Simulation summary

formula  system  theory  remark  result
gas-phase oxidative addition of CH4 to Pt(PF3)3 to form PtH(CH3)(PF3)3  -  PBE0-D3(BJ)//ωB97X-D3(BJ)  the same calculation in ωB97M-V missed its lab check on transition metals' reaction enthalpies; the path may end in a higher isomer of the product  enthalpy of reaction at 298 K 68.2 kJ mol⁻¹
bare In0.5Ga0.5As(110)  surface Ga atom (bonded to 3 As, and to F of the adsorbate; 0.4 Å below the adsorbate-free surface's top heavy atom) beside reacted XeF2 (split into Xe (with no bond to the surface), F (on Ga) and F (on As)), coverage 0.69 per nm²  HSE06 ΔSCF on r²SCAN+rVV10 geometries  its lab check passed, but had no case like this; the alloy is an ordered stand-in; its calibration, in a metal, may not carry over; other products may be lower  Ga 2p3/2 binding energy (referenced to the vacuum level of the adsorbate-free surface, calibrated to one measured line) 1121.71 eV
amorphous Ga-Zn oxide (Ga:Zn = 5:1)  11 O atoms (those within 4 Å of the defect) at an O vacancy (charge +2; the missing O was bonded to 3 Ga; nearest metals Ga at 2.1 Å, Ga at 2.6 Å, Ga at 2.7 Å, Ga at 2.9 Å and Ga at 3.8 Å)  r2SCAN  not checked against measurements; a learned potential made the glass; includes a lasting rearrangement of the glass; without the cell's charged background, about 0.2 eV higher per unit of positive charge  mean O 1s binding energy shift in the initial-state approximation, relative to the same atoms without the defect 0.26 eV
O vacancy close to the interface of polar 4H-SiC surfaces with nitrided SiO2  0.4 Å into the amorphous SiO2 from interface 1, the Si face, (0001), of 4H-SiC against nitrided SiO2, total charge 0, reaction: Si-Si + NH3 → Si-NH2 + H-Si  HISS  one path at one site in one model; an end point may not be fully relaxed; may include a change elsewhere in the stack; the path dips below its start; not checked against measurements  ΔE_rxn -0.83 eV